{"formula": "Pd3Zn3Si", "sg": "R-3m", "xc": "r2SCAN", "formation energy [eV per atom]": -0.41}
{"formula": "InGaF4", "sg": "C2/c", "xc": "r2SCAN", "stiffness coefficient c46 [GPa]": -3.4}
{"formula": "CaAg3Ga2", "sg": "P6/mmm", "xc": "r2SCAN", "cell volume per atom [Å3/atom]": 19.8}
{"formula": "AgSn2As3", "sg": "Cc", "xc": "r²SCAN+rVV10", "arsenic 4s band centre (filled states only, Fermi level at zero) [eV]": -11.35, "4p-projected electron count per As site in the occupied bands": 3.7, "arsenic 4p band centre (filled states only, Fermi level at zero) [eV]": -3.39}
{"formula": "ZnInGa4", "sg": "C2/m", "xc": "r2SCAN", "CIELAB lightness": 94, "CIELAB a*": 0.00, "b* coordinate in CIELAB colour space": 0.00, "chroma in the CIE L*a*b* colour space": 0.00}
{"formula": "β-Cs2I4O11", "xc": "r²SCAN shifted to the HSE06 gap", "optical absorption edge at 1 μm⁻¹ (direct transitions only) [eV]": 4.42, "calculated offset of the absorption onset above the band gap [eV]": 0.09, "optical absorption edge at 10 μm⁻¹ (direct transitions only) [eV]": 4.63, "coefficient of direct absorption for 589 nm light [per μm]": 0.00, "ideal solar cell efficiency η (thickness L = 0.5 μm, direct absorption) [%]": 0.0}
{"formula": "Ni2PtCu5", "sg": "I4/mmm", "xc": "r2SCAN", "reflectance (λ = 450 nm) [%]": 58, "reflectance (λ = 550 nm) [%]": 61, "reflectance (λ = 633 nm) [%]": 65, "reflectance (λ = 650 nm) [%]": 65}
{"formula": "RhCu5Au4", "sg": "P4/mmm", "xc": "r2SCAN", "calculated E_g (with SOC) [eV]": 0.00}
{"formula": "AmCu2", "sg": "P6/mmm", "xc": "r2SCAN", "density of states at the Fermi level with spin-orbit coupling [per eV per atom]": 0.93}
{"formula": "CsZnF3", "sg": "P63/mmc", "xc": "r²SCAN shifted to the HSE06 gap", "optical absorption edge at 1 μm⁻¹ (direct transitions only) [eV]": 8.36, "calculated offset of the absorption onset above the band gap [eV]": 1.08, "optical absorption edge at 10 μm⁻¹ (direct transitions only) [eV]": 8.88, "coefficient of direct absorption for 589 nm light [per μm]": 0.00, "ideal solar cell efficiency η (thickness L = 0.5 μm, direct absorption) [%]": 0.0}
{"formula": "RbK2PuI6", "sg": "R3", "xc": "HSE06", "calculated direct band gap [eV]": 3.04}
{"formula": "Sr2Pt4GeSi3", "sg": "P-4m2", "xc": "r2SCAN", "volume-normalized absorption cross section of a small nanosphere in water (400–700 nm) [μm²/μm³]": 30, "volume-normalized absorption cross section of a small nanosphere in water (700–1350 nm) [μm²/μm³]": 4.5}
{"formula": "K3SiTe3", "sg": "C2/m", "xc": "r²SCAN+rVV10", "stiffness coefficient c46 [GPa]": -1.6}
{"formula": "LaZr2Ga2", "sg": "I4/mmm", "xc": "r2SCAN", "volume-normalized absorption cross section of a small nanosphere in water (400–700 nm) [μm²/μm³]": 17, "volume-normalized absorption cross section of a small nanosphere in water (700–1350 nm) [μm²/μm³]": 8.3}
{"formula": "RbTbO2", "sg": "R-3m", "xc": "r²SCAN shifted to the HSE06 gap", "real part of the refractive index at 589 nm with the electric field perpendicular to c": 1.89, "refractive index along the c axis at 589 nm": 1.82}
{"formula": "Pb(N3)Cl", "sg": "P21/m", "xc": "r²SCAN shifted to the HSE06 gap", "refractive index at 589 nm nearly normal to the ab plane": 2.07, "refractive index at 589 nm for light polarized along b": 2.07, "refractive index for 589 nm light polarised at an angle of 5° to the a-axis": 2.92}
{"formula": "K3H5P4O14", "sg": "C2/c", "xc": "r2SCAN", "3p-projected electron count per K site in the occupied bands": 6.0, "potassium 3p band centre (filled states only, valence band top at zero) [eV]": -10.47, "1s-projected electron count per H site in the occupied bands": 0.4, "hydrogen 1s band centre (filled states only, valence band top at zero) [eV]": -7.33, "3p-projected electron count per P site in the occupied bands": 1.1, "phosphorus 3p band centre (filled states only, valence band top at zero) [eV]": -5.11}
{"formula": "C28H40NiO2P2", "sg": "P-1", "xc": "r²SCAN+rVV10", "stiffness coefficient c11 [GPa]": 14.3, "stiffness coefficient c12 [GPa]": 5.5, "stiffness coefficient c13 [GPa]": 9.3, "stiffness coefficient c22 [GPa]": 19.1, "stiffness coefficient c23 [GPa]": 6.2, "stiffness coefficient c33 [GPa]": 14.6}
{"formula": "HgIn6Te4", "sg": "P-1", "xc": "r²SCAN+rVV10", "Hg-5d N(E_F) per eV per Hg atom": 0.013, "In-5s N(E_F) per eV per In atom": 0.19, "In-5p N(E_F) per eV per In atom": 0.15, "Te-5s N(E_F) per eV per Te atom": 0.023, "Te-5p N(E_F) per eV per Te atom": 0.27}
{"formula": "Hf3Rh4Si4", "sg": "Immm", "xc": "r2SCAN", "remark": "metallic, and in good metals electrons carry most of the heat", "ratio of bulk to shear moduli (K/G)": 2.11, "v_l [km s⁻¹]": 5.68, "sound velocity v_T (shear mode) [km s⁻¹]": 3.06, "average sound velocity [km s⁻¹]": 3.42, "θ_D [K]": 409, "theoretical minimum κ_L [W/m-K]": 1.1}
{"formula": "YAgSnCl6", "sg": "P-31c", "xc": "r²SCAN+rVV10", "calculated direct band gap [eV]": 3.29, "calculated E_g (with SOC) [eV]": 3.08}
{"formula": "SrMgPd4Sb2", "sg": "R-3m", "xc": "r2SCAN", "elastic shear modulus [GPa]": 26.0, "Young's modulus E [GPa]": 70.1, "transverse contraction ratio": 0.35, "theoretical density [g cm⁻³]": 7.98, "bulk modulus −V(∂P/∂V) [GPa]": 71.8, "universal anisotropy index A^U": 0.63}
{"formula": "Rb2YUS4", "sg": "P2/m", "xc": "r²SCAN+rVV10", "4p-projected electron count per Rb site in the occupied bands": 6.0, "rubidium 4p band centre (filled states only, Fermi level at zero) [eV]": -12.56, "4d-projected electron count per Y site in the occupied bands": 1.7, "6d-projected electron count per U site in the occupied bands": 2.0, "5f-projected electron count per U site in the occupied bands": 3.1, "uranium 5f band centre (filled states only, Fermi level at zero) [eV]": -0.47}
{"formula": "Zr4Ni", "sg": "I4/mmm", "xc": "r2SCAN", "elastic shear modulus [GPa]": 39.3, "Young's modulus E [GPa]": 105, "transverse contraction ratio": 0.33, "theoretical density [g cm⁻³]": 6.91, "bulk modulus −V(∂P/∂V) [GPa]": 105, "universal anisotropy index A^U": 0.54}